r2SCAN+SOC run on NaCuHgSiS4 (I-4) finished: V/N = 21.4 Å3/atom
PBEsol run on Ca4H7F (P-43m, No. 215) finished: V/N = 13.0 Å3/atom
r2SCAN+rVV10 run on LaPdSi (I41md, No. 109) finished: V/N = 22.2 Å3/atom
MACE-MPA-0 (machine-learned potential) run on NaLaS2 (sodium lanthanum sulfide) (R-3m, No. 166) finished: V/N = 26.1 Å3/atom